DFT results

With r2SCAN, we obtain for LaSc3N2O3 (space group Cm) an energy of mixing from La4N2O3 and Sc4N2O3 in the C2/m structure of 79.83 meV/atom.